## amorphous InGaZnO4 (cooled at 270 K/ps), O atom (bonded to 1 In and 2 Zn; 3.54 Å from the defect) at interstitial H (charge -1; as a hydroxyl; nearest metals Zn at 2.5 Å, Ga at 2.6 Å, Zn at 2.6 Å, Ga at 2.8 Å and In at 2.8 Å)
LAK on r2SCAN geometries results
remark: such values missed their lab check; a learned potential made the glass; it may ionize in a larger cell; metals trap two of the electrons, and in HSE06 such forms are almost never as stable as charge +1
¹⁷O quadrupole coupling constant (C_Q): 4.60 MHz